Within an NMR calculation (GIPAW in r²SCAN-L, calibrated on measured shifts), Ga2Sr3O6 (No. 139) (element: Ga) is found to have a mean ⁷¹Ga isotropic chemical shift δ_iso of 117 ppm.